DFT results

We ran GGA-PBEsol on rhombohedral BeSSe₃Zn₃ (R3m) and found that its volume is 20 Å³ per atom.
When rhombohedral Al₂HfSc₄ (R-3m) is calculated with SevenNet-l3i5 (machine-learned potential), the volume is 21 Å³ per atom.